## wurtzite AlN with In on 16.7% of the cation sites, (0001) film at -2% biaxial strain, one quasi-random Al40In8N48 cell
r2SCAN+rVV10 results
remark: not checked against measurements
clamped static relative permittivity perpendicular to the c axis: 8.08
static dielectric tensor component ε_33 at fixed strain: 9.42